* Ge3 Si7 in #44, biaxial ε∥ = -0.8%, (001) plane: GFN1-xTB (tight binding) strain energy per atom 1.141 meV per atom, direction-averaged in-plane stress σip (positive for tension) -1.015 GPa
* Ca3 Ge1 S1 in #74, -3% [010] uniaxial strain: DFT (PBEsol) strain energy per atom 4.163 meV per atom, axial stress under uniaxial loading (tensile positive) -1.670 GPa
* Ge2Sb2Se2Te3 in Cm, +0.5% uniaxial strain along [100]: PET-OMat-S (machine-learned potential) strain energy per atom 0.081 meV per atom, axial stress under uniaxial loading (tensile positive) 0.179 GPa
* Pb2 Se1 Sn1 Te2 in #8, biaxial ε∥ = -1.5%, (100) plane: MACE-MPA-0 (machine-learned potential) strain energy per atom 2.262 meV per atom, direction-averaged in-plane stress σip (positive for tension) -0.740 GPa
* delafossite YCuO2 in R-3m, -0.5% uniaxial strain along [0001]: SevenNet-0 (machine-learned potential) strain energy per atom 0.239 meV per atom, axial stress under uniaxial loading (tensile positive) -0.973 GPa
* La2 Ni1 O6 Zn1 in #148, +3% uniaxial deformation along [0001], cell otherwise fixed: DFT-LDA strain energy per atom 9.443 meV per atom, axial stress under uniaxial loading (tensile positive) 8.765 GPa
* Co1 Cr2 O4 in #216, biaxial ε∥ = -0.75%, (111) plane: PET-OMat-S (machine-learned potential) strain energy per atom 1.244 meV per atom, direction-averaged in-plane stress σip (positive for tension) -2.458 GPa
* In7AlP3Sb5 in P3m1, +1.6% biaxial strain in the (0001) plane: DFT (PBEsol) strain energy per atom 4.124 meV per atom, direction-averaged in-plane stress σip (positive for tension) 1.560 GPa
* S3 Se1 V2, 2D form, both in-plane lattice constants changed by +4%: SevenNet-l3i5 (machine-learned potential) strain energy per atom 34.69 meV per atom, average in-plane stress (tensile positive) 4.263 N/m
* Mg3 Se2 Te1 in #156, biaxial ε∥ = -1.5%, (0001) plane: DFT (PBEsol) strain energy per atom 2.929 meV per atom, direction-averaged in-plane stress σip (positive for tension) -1.043 GPa
* TaAs in P-6m2, +3% biaxial strain in the (0001) plane: PET-MAD-S 1.6 (machine-learned potential) strain energy per atom 23.44 meV per atom, direction-averaged in-plane stress σip (positive for tension) 7.338 GPa
* C2 Li2 Pt1 in #164, +1% [11-20] uniaxial strain: r2SCAN meta-GGA strain energy per atom 0.118 meV per atom, axial stress under uniaxial loading (tensile positive) 0.191 GPa
* Cd1 O6 Zn5 in #156, under biaxial strain of -1.5% in the (0001) plane, other dimensions fixed: PET-OMat-S (machine-learned potential) strain energy per atom 5.002 meV per atom, direction-averaged in-plane stress σip (positive for tension) -4.167 GPa
* C2 Cr3 Fe3 Ni2 in #115, +1.6% uniaxial deformation along [110], cell otherwise fixed: PET-OMat-S (machine-learned potential) strain energy per atom 2.197 meV per atom, axial stress under uniaxial loading (tensile positive) 3.978 GPa
* Ca1 Fe4 Ta1 in #216, biaxial ε∥ = +1%, (001) plane: MACE-MPA-0 (machine-learned potential) strain energy per atom 1.396 meV per atom, direction-averaged in-plane stress σip (positive for tension) 1.492 GPa
* Mg6 Se1 Te7 Zn2 in #44, biaxial ε∥ = -2.25%, (001) plane: SevenNet-0 (machine-learned potential) strain energy per atom -2.509 meV per atom, direction-averaged in-plane stress σip (positive for tension) -0.671 GPa